## In2Al3P4Sb(11-20) surface (R3m), thickness t = 8.2 Å
LAK results
electron affinity: 3.9 eV

## pilsenite (Bi4Te3), (11-20)-oriented surface, thickness t = 9.0 Å
r2SCAN meta-GGA results
electron affinity: 4.0 eV

## PbClBr(110) surface (Pnma), thickness t = 5.9 Å
BLYP results
electron affinity: 3.1 eV

## Sr2NF, (001) film, about 13 Å thick, with Br for the outermost F
DFT (PBEsol) results
electron affinity: 2.7 eV